{"formula": "Sr2Pt5Cu5", "sg": "Pmmm", "case": "(001) facet", "xc": "PET-MAD", "MLIP molecular adsorption energy of CO2 (MLIP-relaxed structures) [eV]": -1.40}